First-principles data

At the r2SCAN on HSE06 geometries level, a Ta–Sc defect pair (Ta_Hf–Sc_Hf) in monoclinic hafnium(IV) oxide [P21/c] (charge +1, spin 1/2, about C1 symmetry, nucleus: Ta with 7 O at 1.94 to 2.23 Å, part of the defect, 5.35 Å from the atom with the most spin) (remark: transition-metal guests' couplings missed their lab check; the isotropic part lacks core polarization; in a test radical the isotropic part was over 25% off the all-electron value) shows a ¹⁸¹Ta anisotropic hyperfine parameter b (A∥ = a + 2b) of 0.03 MHz.